DFT results

At the LC-ωPBE-D3(BJ)/SMD//B3LYP-D4 level, aqueous-phase HF attack cleaving the Si–O linkage of a SiF3-OB(OH)2 cluster representing borosilicate glass (3 further explicit waters, etchant at 1 mol/L, associative path) (remark: this method missed its lab check; the change with temperature is unreliable) shows a log10 of the Eyring rate per bond in s⁻¹ (80 °C, 1 mol/L of etchant) of 6.4.

At the PBE0-D3(BJ)/SMD//B3LYP-D4 level, the aqueous cleavage of the Si-N bond of Si(NHSiH3)3-NH2 (a cluster model of silicon nitride) by HO2⁻ (keeping its O-O bond) (3 further explicit waters, etchant at 1 mol/L, associative path) (remark: this method missed its lab check; the change with temperature is unreliable; ωB97M-V's Si-N barriers are far below those from measured etch rates) shows a log10 of the Eyring rate per bond in s⁻¹ (80 °C, 1 mol/L of etchant) of 2.8.

At the LC-ωPBE-D3(BJ)/SMD//B3LYP-D4 level, the hydrolysis of the Si–C bond of Si(OSiH3)2(OH)-CH3 (a low-k organosilicate cluster model) in aqueous solution (3 further explicit waters, in pure water, associative path) (remark: this method missed its lab check; the change with temperature is unreliable) shows a log10 of the Eyring rate per bond in s⁻¹ (80 °C, in pure water) of -19.2 and a log10 of the Eyring rate per bond in s⁻¹ (160 °C, in pure water) of -15.1.

According to DLPNO-CCSD(T)/CBS//B3LYP-D4 plus ωB97M-V/SMD solvation, the aqueous-phase scission of the Si-C linkage by F⁻ in the SiF3-CH3 cluster representing a low-κ organosilicate dielectric (1 further explicit water, etchant at 1 mol/L, associative path) (remark: this method missed its lab check; the change with temperature is unreliable; with so few waters the separated reactants lie too high, so the etchant seems too reactive) has a log10 of the Eyring rate per bond in s⁻¹ (80 °C, 1 mol/L of etchant) of -8.2.

At the PBE0-D3(BJ)/SMD//B3LYP-D4 level, the aqueous Al(OH)2(H2O)-NHAl(OH)2(H2O) + OH⁻ reaction (Al–N cleavage, AlN cluster model) (3 further explicit waters, etchant at 1 mol/L, hydrolysis) (remark: this method missed its lab check; the change with temperature is unreliable; the metal has fewer neighbors than in many solids, so may react far more easily than its film; the metal may hold too few waters; ωB97M-V's barriers on metals are below measured ones; forms with a further bridge, which can be much lower, were left out) shows a log10 of the Eyring rate per bond in s⁻¹ (80 °C, 1 mol/L of etchant) of 5.0.

At the ωB97M-V/C-PCM//B3LYP-D4 level, the aqueous cleavage of the Sc-O bond of Sc(OH)2(H2O)-OSc(OH)2(H2O) (a cluster model of Sc2O3) by water (3 further explicit waters, in pure water, hydrolysis) (remark: this method missed its lab check; the change with temperature is unreliable; the metal has fewer neighbors than in many solids, so may react far more easily than its film; the metal may hold too few waters; ωB97M-V's barriers on metals are below measured ones; forms with a further bridge, which can be much lower, were left out) shows a log10 of the Eyring rate per bond in s⁻¹ (80 °C, in pure water) of 5.7 and a log10 of the Eyring rate per bond in s⁻¹ (160 °C, in pure water) of 6.9.

At the r2SCAN-D4/SMD//B3LYP-D4 level, the oxidation of the Si–Ge bond in Si(OSiH3)(GeH3)2-GeH3 (a cluster model of native-oxide-covered SiGe) by aqueous peracetic acid (3 further explicit waters, etchant at 1 mol/L, one-step oxidation) (remark: this method missed its lab check; the change with temperature is unreliable; ωB97M-V's barriers for Ge and SiGe are far above those from measured etch rates) shows a log10 of the Eyring rate per bond in s⁻¹ (80 °C, 1 mol/L of etchant) of 2.4.

According to ωB97M-V/C-PCM//B3LYP-D4, the Ga-O bond-breaking step in the aqueous HCl etching of In, Ga, Zn or Sn oxide (e.g. IGZO or ITO, modeled by the Ga(OH)2(H2O)-OIn(OH)2(H2O) cluster) (3 further explicit waters, etchant at 1 mol/L, its parts already together, a path on which the metal first binds the new group) (remark: this method missed its lab check; the change with temperature is unreliable; rough, as its top isn't a saddle; the metal has fewer neighbors than in many solids, so may react far more easily than its film; the metal may hold too few waters; ωB97M-V's barriers on metals are below measured ones; forms with a further bridge, which can be much lower, were left out) has a log10 of the Eyring rate per bond in s⁻¹ (80 °C, 1 mol/L of preassociated etchant) of 7.3.

According to ωB97M-V/C-PCM//B3LYP-D4, the aqueous cleavage of the Si-H bond of Si-H at a corner of a ten-atom cage cut from silicon and capped with H, as on a (111) face (a cluster model of silicon) by water (3 further explicit waters, in pure water, associative path) (remark: this method missed its lab check; the change with temperature is unreliable) has a log10 of the Eyring rate per bond in s⁻¹ (80 °C, in pure water) of -11.9 and a log10 of the Eyring rate per bond in s⁻¹ (160 °C, in pure water) of -9.0.

At the ωB97M-V/C-PCM//B3LYP-D4 level, aqueous-phase scission of the silicon–oxygen bond in Si(OSiH3)(OH)2-OH (a molecular model for SiO2) by HF (3 further explicit waters, etchant at 1 mol/L, associative path) (remark: this method missed its lab check; the change with temperature is unreliable) shows a log10 of the Eyring rate per bond in s⁻¹ (80 °C, 1 mol/L of etchant) of 1.2.

According to DLPNO-CCSD(T)/CBS//B3LYP-D4 plus ωB97M-V/SMD solvation, the aqueous cleavage of the Si-N bond of Si(OH)3-NHSiH3 (a cluster model of silicon nitride) by F⁻ (3 further explicit waters, etchant at 1 mol/L, associative path) (remark: this method missed its lab check; the change with temperature is unreliable; ωB97M-V's Si-N barriers are far below those from measured etch rates) has a log10 of the Eyring rate per bond in s⁻¹ (80 °C, 1 mol/L of etchant) of 0.7.

According to PBE0-D3(BJ)/SMD//B3LYP-D4, the aqueous cleavage of the Si-N bond of Si(OSiH3)2(NH2)-NHSiH3 (a cluster model of silicon oxynitride) by F⁻ (3 further explicit waters, etchant at 1 mol/L, associative path) (remark: this method missed its lab check; the change with temperature is unreliable; ωB97M-V's Si-N barriers are far below those from measured etch rates) has a log10 of the Eyring rate per bond in s⁻¹ (80 °C, 1 mol/L of etchant) of -2.1.